Simulation summary

Sn5STe4 in R-3m, at a pressure of 2 GPa by DFT (r2SCAN) => lattice parameter a 4.375 Å, lattice constant c 53.22 Å, theoretical density 6.415 g/cm^3, mean NN distance 3.067 Å, minimum distance from S to its nearest neighbors 2.921 Å, largest S–ligand distance in the first coordination shell 2.921 Å
GdSn3 in Pm-3m by MACE-MPA-0 (machine-learned potential) (remark: not the ground state) => lowest zone-center optical phonon frequency (negative if imaginary) 62.35 1/cm
Ti3IrCo2 in P-3m1, +3% strain along the [1-100] axis, no transverse cell relaxation by MACE-MPA-0 (machine-learned potential) => strain energy per atom 9.253 meV per atom, stress along the uniaxial loading direction (positive for tension) 6.808 GPa
GaAlSTeSe in P1 by hybrid DFT (HSE06) => energy relative to the P1 ordering with 71% unlike pairs 7.317 meV per atom